## anti-aligned SnS2-on-ZrS2 bilayer in the AbC BaC registry, site order bottom to top, uppercase = anion, coherently strained layers
DFT-LDA results
remark: not checked against measurements
energy difference relative to the AbC AcB stacking configuration: 22.20 meV per unit cell
vdW gap d_vdW (atomic plane to atomic plane): 2.887 Å
ΔV (top vacuum − bottom vacuum): -51.4 mV
frequency of the shearing vibration between rigid layers: 14.6 cm⁻¹
rigid-layer LBM frequency: 36.6 cm⁻¹